Simulation summary

Formula, Space group, System, Functional, Cubic forces at classical thermal displacements percent of harmonic, Four phonon percent of heat carrying phonons scattering, Tunnelling percent of conductivity
Y6TeO12, "R-3, rhombohedral", T = 600 K, r2SCAN, 20, 12, 19
Zn2CrN3, "Cmc2_1, orthorhombic", T = 600 K, r2SCAN, 25, 14, 3
B20 NiSi, P213, at 600 K, r2SCAN, 29, 11, 18
Sr3AcMn2O8, "Amm2, orthorhombic", T = 300 K, r2SCAN+U, 14, 6, 10
RhF4, "Fdd2, orthorhombic", T = 300 K, r2SCAN, 18, 13, 4
EuTiO3Cl, C2/m, at 300 K, r2SCAN, 15, 7, 10
CaAgAs, "Pnma, orthorhombic", T = 300 K, r2SCAN, 21, 12, 11
Sr2BiAlSe5, "Cmc2_1, orthorhombic", T = 600 K, r2SCAN+rVV10, 28, 18, 29
CuSeO4, "Pnma, orthorhombic", T = 600 K, r2SCAN, 24, 25, 34
NaSrBO3, "P2_1/c, monoclinic", T = 300 K, r2SCAN, 15, 16, 29
Ba3Mn2ScO9, "P6_3/mmc, hexagonal", T = 600 K, r2SCAN+U, 24, 9, 22
orthorhombic perovskite DyCoO3, -, T = 600 K, r2SCAN+U, 20, 9, 11
MgIn2S4, "I-42m, tetragonal", T = 300 K, r2SCAN+rVV10, 20, 10, 1
K3VS4, "Pnma, orthorhombic", T = 300 K, r2SCAN+rVV10, 20, 24, 48
Ba2YGaTe5, "Cmc2_1, orthorhombic", T = 300 K, r2SCAN+rVV10, 22, 8, 8
MnPt, "P4/mmm, tetragonal", T = 600 K, r2SCAN, 22, 16, 1